- AcGaO3 in Pm-3m: DFT (r2SCAN) electrons per atom (filled shells, Ga 4s) 0.4, band centre from the valence band top (filled shells, Ga 4s) -5.72 eV, electrons per atom (filled shells, Ga 4p) 0.7, band centre from the valence band top (filled shells, Ga 4p) -3.48 eV, electrons per atom (filled shells, Ac 6d) 1.0, band centre from the valence band top (filled shells, Ac 6d) -2.19 eV
- langbeinite-type Cs2Ca2Be3F12: DFT (r2SCAN) electrons per atom (filled shells, Cs 5p) 5.9, band centre from the valence band top (filled shells, Cs 5p) -4.09 eV, electrons per atom (filled shells, F 2p) 5.7, band centre from the valence band top (filled shells, F 2p) -1.16 eV
- Na2O2·8H2O in C2/c: r2SCAN+rVV10 electrons per atom (filled shells, O 2p) 4.9, band centre from the valence band top (filled shells, O 2p) -4.17 eV, electrons per atom (filled shells, H 1s) 0.4, band centre from the valence band top (filled shells, H 1s) -7.54 eV
- Ca4RhPd in C2/c: DFT (r2SCAN) electrons per atom (filled shells, Rh 4d) 9.0, band centre from the Fermi level (filled shells, Rh 4d) -1.83 eV, electrons per atom (filled shells, Pd 4d) 9.7, band centre from the Fermi level (filled shells, Pd 4d) -2.85 eV
- NaY(BH4)4 in C2221: DFT (r2SCAN) electrons per atom (filled shells, Y 4d) 1.6, band centre from the valence band top (filled shells, Y 4d) -1.79 eV, electrons per atom (filled shells, B 2p) 2.7, band centre from the valence band top (filled shells, B 2p) -0.87 eV, electrons per atom (filled shells, H 1s) 1.0, band centre from the valence band top (filled shells, H 1s) -2.00 eV
- AcHI2 in R3m: r2SCAN+rVV10 electrons per atom (filled shells, Ac 6d) 1.9, electrons per atom (filled shells, Ac 5f) 0.5, band centre from the valence band top (filled shells, Ac 5f) -1.59 eV, electrons per atom (filled shells, H 1s) 1.1, band centre from the valence band top (filled shells, H 1s) -1.30 eV, electrons per atom (filled shells, I 5p) 5.2
- Zr2IrGe2 in P4/mbm: DFT (r2SCAN) electrons per atom (filled shells, Ge 4p) 2.9, band centre from the Fermi level (filled shells, Ge 4p) -4.21 eV
- SrTiGeO5 in P21/c: DFT (r2SCAN) electrons per atom (filled shells, O 2p) 5.0, band centre from the valence band top (filled shells, O 2p) -2.00 eV
- KCo2Cr3S8 in C2/m: DFT (r2SCAN) electrons per atom (filled shells, K 3p) 6.0, band centre from the valence band top (filled shells, K 3p) -13.93 eV, electrons per atom (filled shells, Co 3d) 7.7, band centre from the valence band top (filled shells, Co 3d) -1.65 eV, electrons per atom (filled shells, Cr 3d) 4.8, band centre from the valence band top (filled shells, Cr 3d) -2.21 eV
- SrGa2SnO6 in R-3: DFT (r2SCAN) electrons per atom (filled shells, Ga 4s) 0.6, band centre from the valence band top (filled shells, Ga 4s) -4.88 eV, electrons per atom (filled shells, Ga 4p) 0.7, band centre from the valence band top (filled shells, Ga 4p) -2.78 eV, electrons per atom (filled shells, Sn 5s) 0.6, band centre from the valence band top (filled shells, Sn 5s) -5.54 eV
- ordered BiIn0.5Ga0.5O3 in P21/c: DFT (r2SCAN) electrons per atom (filled shells, In 5p) 0.8, band centre from the valence band top (filled shells, In 5p) -4.11 eV, electrons per atom (filled shells, Ga 4s) 0.5, band centre from the valence band top (filled shells, Ga 4s) -6.18 eV, electrons per atom (filled shells, Ga 4p) 0.7, band centre from the valence band top (filled shells, Ga 4p) -4.17 eV
- chopinite magnesium phosphate in P21/c: DFT (r2SCAN) electrons per atom (filled shells, P 3p) 1.0, band centre from the valence band top (filled shells, P 3p) -5.08 eV, electrons per atom (filled shells, O 2p) 5.2, band centre from the valence band top (filled shells, O 2p) -2.70 eV
- Ba6MgGa2 in Immm: DFT (r2SCAN) electrons per atom (filled shells, Ba 5p) 6.0, band centre from the Fermi level (filled shells, Ba 5p) -14.36 eV, electrons per atom (filled shells, Ga 4s) 1.6, band centre from the Fermi level (filled shells, Ga 4s) -5.40 eV, electrons per atom (filled shells, Ga 4p) 3.2, band centre from the Fermi level (filled shells, Ga 4p) -0.83 eV
- Hf15SiO32 in P1: DFT (r2SCAN) electrons per atom (filled shells, Hf 5d) 1.7, band centre from the valence band top (filled shells, Hf 5d) -3.40 eV, electrons per atom (filled shells, Si 3p) 0.9, band centre from the valence band top (filled shells, Si 3p) -4.41 eV, electrons per atom (filled shells, O 2p) 4.9, band centre from the valence band top (filled shells, O 2p) -2.42 eV
- Zr2TiNi3PdAs4 in Pm: DFT (r2SCAN) electrons per atom (filled shells, Zr 4d) 3.1, band centre from the Fermi level (filled shells, Zr 4d) -3.07 eV, electrons per atom (filled shells, Ti 3d) 3.0, band centre from the Fermi level (filled shells, Ti 3d) -2.31 eV, electrons per atom (filled shells, Ni 3d) 8.9, band centre from the Fermi level (filled shells, Ni 3d) -2.25 eV
- LaPd2Sb2 in P4/nmm: DFT (r2SCAN) electrons per atom (filled shells, Sb 5s) 1.6, band centre from the Fermi level (filled shells, Sb 5s) -9.87 eV, electrons per atom (filled shells, Sb 5p) 3.4, band centre from the Fermi level (filled shells, Sb 5p) -3.57 eV
- Na2Nb2MoS6 in R32: DFT (r2SCAN) electrons per atom (filled shells, Nb 4d) 4.1, electrons per atom (filled shells, Mo 4d) 5.2, band centre from the valence band top (filled shells, Mo 4d) -3.10 eV, electrons per atom (filled shells, S 3p) 4.6, band centre from the valence band top (filled shells, S 3p) -3.93 eV
- BaSb2O6 in P-31m: DFT (r2SCAN) electrons per atom (filled shells, O 2p) 5.1, band centre from the valence band top (filled shells, O 2p) -1.65 eV
- BaIr4In2Sn4 in I-42m: DFT (r2SCAN) electrons per atom (filled shells, In 5p) 2.0, band centre from the valence band top (filled shells, In 5p) -3.27 eV, electrons per atom (filled shells, Sn 5s) 1.4, band centre from the valence band top (filled shells, Sn 5s) -7.44 eV, electrons per atom (filled shells, Sn 5p) 2.6, band centre from the valence band top (filled shells, Sn 5p) -3.09 eV
- Rb2InNpCl6 in P21/c: r2SCAN+U electrons per atom (filled shells, Rb 4p) 6.0, band centre from the valence band top (filled shells, Rb 4p) -10.74 eV, electrons per atom (filled shells, In 5s) 1.9, band centre from the valence band top (filled shells, In 5s) -2.72 eV, electrons per atom (filled shells, In 5p) 0.7, electrons per atom (filled shells, Np 6d) 1.7
- Co8NiSi4B2 in I-42m: DFT (r2SCAN) electrons per atom (filled shells, Co 3d) 7.9, band centre from the Fermi level (filled shells, Co 3d) -2.53 eV, electrons per atom (filled shells, Ni 3d) 8.9, band centre from the Fermi level (filled shells, Ni 3d) -2.82 eV, electrons per atom (filled shells, Si 3p) 3.0, band centre from the Fermi level (filled shells, Si 3p) -4.82 eV
- ordered Cs0.5Li0.5ZnH3 in C2/c: DFT (r2SCAN) electrons per atom (filled shells, Cs 5p) 6.0, band centre from the valence band top (filled shells, Cs 5p) -7.18 eV, electrons per atom (filled shells, Zn 3d) 10, band centre from the valence band top (filled shells, Zn 3d) -5.28 eV, electrons per atom (filled shells, H 1s) 1.6, band centre from the valence band top (filled shells, H 1s) -2.08 eV
- MnHf3Se8 in R-3m: r2SCAN+rVV10 electrons per atom (filled shells, Mn 3d) 5.3, band centre from the Fermi level (filled shells, Mn 3d) -3.46 eV, electrons per atom (filled shells, Hf 5d) 2.7, electrons per atom (filled shells, Se 4p) 4.5, band centre from the Fermi level (filled shells, Se 4p) -2.60 eV
- CsCaCuH4 in P21/m: DFT (r2SCAN) electrons per atom (filled shells, Cs 5p) 6.0, band centre from the valence band top (filled shells, Cs 5p) -8.83 eV, electrons per atom (filled shells, Cu 3d) 9.8, band centre from the valence band top (filled shells, Cu 3d) -1.79 eV, electrons per atom (filled shells, H 1s) 1.5, band centre from the valence band top (filled shells, H 1s) -2.86 eV
- Ti2Nb4C3S3 in C2/c: DFT (r2SCAN) electrons per atom (filled shells, Ti 3d) 2.8, band centre from the Fermi level (filled shells, Ti 3d) -3.37 eV, electrons per atom (filled shells, Nb 4d) 4.1, band centre from the Fermi level (filled shells, Nb 4d) -4.03 eV, electrons per atom (filled shells, C 2p) 3.3, band centre from the Fermi level (filled shells, C 2p) -4.52 eV
- Fe3Cr2Sn(PO4)6 in P1: r2SCAN+U electrons per atom (filled shells, Sn 5p) 0.9, band centre from the Fermi level (filled shells, Sn 5p) -8.34 eV, electrons per atom (filled shells, P 3p) 1.0, band centre from the Fermi level (filled shells, P 3p) -7.55 eV, electrons per atom (filled shells, O 2p) 5.0, band centre from the Fermi level (filled shells, O 2p) -5.30 eV
- Gd2YMg3Pd2Au in Amm2: DFT (r2SCAN) electrons per atom (filled shells, Pd 4d) 9.4, band centre from the Fermi level (filled shells, Pd 4d) -3.40 eV, electrons per atom (filled shells, Au 5d) 9.7, band centre from the Fermi level (filled shells, Au 5d) -5.35 eV
- Sc5InGa2 in I4/mcm: DFT (r2SCAN) electrons per atom (filled shells, Ga 4s) 1.2, band centre from the Fermi level (filled shells, Ga 4s) -6.49 eV, electrons per atom (filled shells, Ga 4p) 2.8, band centre from the Fermi level (filled shells, Ga 4p) -1.97 eV
- La2CrC2 in C2/m: DFT (r2SCAN) electrons per atom (filled shells, La 5d) 2.0, electrons per atom (filled shells, La 4f) 0.2, band centre from the Fermi level (filled shells, La 4f) -1.86 eV, electrons per atom (filled shells, Cr 3d) 5.0, band centre from the Fermi level (filled shells, Cr 3d) -2.07 eV, electrons per atom (filled shells, C 2p) 3.2
- BaAuZn in Immm: DFT (r2SCAN) electrons per atom (filled shells, Ba 5p) 6.0, band centre from the Fermi level (filled shells, Ba 5p) -13.98 eV, electrons per atom (filled shells, Au 5d) 9.8, band centre from the Fermi level (filled shells, Au 5d) -4.60 eV, electrons per atom (filled shells, Zn 3d) 10, band centre from the Fermi level (filled shells, Zn 3d) -7.53 eV
- Tl2TmF5 in Immm: DFT (r2SCAN) electrons per atom (filled shells, F 2p) 5.6, band centre from the valence band top (filled shells, F 2p) -2.89 eV
- Na2YbCdSb2 in Pmc21: r2SCAN+rVV10 electrons per atom (filled shells, Yb 5d) 1.8, electrons per atom (filled shells, Yb 4f) 13.9, band centre from the valence band top (filled shells, Yb 4f) -0.18 eV, electrons per atom (filled shells, Cd 4d) 10, band centre from the valence band top (filled shells, Cd 4d) -9.81 eV, electrons per atom (filled shells, Sb 5s) 1.6